Compound	Symmetry	Method	D(E) averaged from about 0.4 eV below to about 0.4 eV above E$_F$ [states/eV per atom]
titanium	Fm$\bar{3}$m	revTPSS	1.656